{"compound": "orthorhombic Ni2Pd2Sn3", "space_group": "Amm2, orthorhombic", "method": "r²SCAN", "remark": "without LO-TO splitting", "highest phonon wavenumber at q = 0 (without LO–TO splitting) [cm^-1]": 223}
{"compound": "monoclinic perfluoropentacene", "space_group": "C2/m, monoclinic", "system": "external pressure of 2 GPa", "method": "rVV10", "remark": "without LO-TO splitting", "highest phonon wavenumber at q = 0 (without LO–TO splitting) [cm^-1]": 2245}
{"compound": "orthorhombic Ni5Cu3", "space_group": "Cmmm, orthorhombic", "method": "MACE-MPA-0 (machine-learned potential)", "remark": "without LO-TO splitting", "highest phonon wavenumber at q = 0 (without LO–TO splitting) [cm^-1]": 259}
{"compound": "trigonal ScTa6Nb2", "space_group": "P-3m1, trigonal", "method": "PET-OMat-S (machine-learned potential)", "remark": "without LO-TO splitting", "highest phonon wavenumber at q = 0 (without LO–TO splitting) [cm^-1]": 240}
{"compound": "CaZnSeTe", "space_group": "R3m", "method": "AM05", "remark": "without LO-TO splitting", "highest phonon wavenumber at q = 0 (without LO–TO splitting) [cm^-1]": 246}
{"compound": "tetragonal Mo4NbN4", "space_group": "I4/m, tetragonal", "method": "GGA-PBEsol", "remark": "without LO-TO splitting", "highest phonon wavenumber at q = 0 (without LO–TO splitting) [cm^-1]": 569}
{"compound": "tetragonal Ba2ZrS2Te2", "space_group": "I4/mmm, tetragonal", "method": "GGA-PBEsol", "remark": "without LO-TO splitting", "highest phonon wavenumber at q = 0 (without LO–TO splitting) [cm^-1]": 336}
{"compound": "HfZrIr2Co2In2", "space_group": "P-4m2", "method": "GGA-PBEsol", "remark": "without LO-TO splitting", "highest phonon wavenumber at q = 0 (without LO–TO splitting) [cm^-1]": 224}
{"compound": "tetragonal Ce2IrRh5B2", "space_group": "I4/mmm, tetragonal", "method": "MACE-MPA-0 (machine-learned potential)", "remark": "without LO-TO splitting", "highest phonon wavenumber at q = 0 (without LO–TO splitting) [cm^-1]": 593}
{"compound": "orthorhombic ScIn3AlN5", "space_group": "Imm2, orthorhombic", "method": "GGA-PBEsol", "remark": "without LO-TO splitting", "highest phonon wavenumber at q = 0 (without LO–TO splitting) [cm^-1]": 652}
{"compound": "CSe2", "space_group": "P42/mnm", "system": "at 4 GPa", "method": "rVV10", "remark": "without LO-TO splitting", "highest phonon wavenumber at q = 0 (without LO–TO splitting) [cm^-1]": 1233}
{"compound": "cubic Ni6NAsBi2", "space_group": "Fm-3m, cubic", "method": "MACE-MPA-0 (machine-learned potential)", "remark": "without LO-TO splitting", "highest phonon wavenumber at q = 0 (without LO–TO splitting) [cm^-1]": 555}